| crystal | space group | functional | remark | energy difference ΔE with respect to the fluorite structure [meV per atom] |
|---|---|---|---|---|
| ZrO2 | P42/nmc | WC | doubtful: it includes the strain energy of another functional's geometry | -20.96 |
| rutile HfO<sub>2</sub> | - | PBE | - | -60.89 |